DFT results

Crystal	System	Method	Remark	Vertical level above valence band of Si (charge -1 to 0) [eV]	Relaxation energy after the vertical transition (charge -1 to 0) [eV]	Mass-weighted displacement ΔQ between the charge states (0/-1) [amu^½ Å]
Si dangling bond (backed by three O) near the interface of SiO2 on Si(001) under 1.5% biaxial tension	distance from interface 2 into the amorphous SiO₂: 3.6 Å	HSE06 hybrid DFT	one site in one model; one charge is only metastable; this method missed its lab check	0.43	1.31	1.9